Calculated properties

1. spinel CoRh$_2$O$_4$: DFT-r2SCAN formation enthalpy -1.0 eV atom⁻¹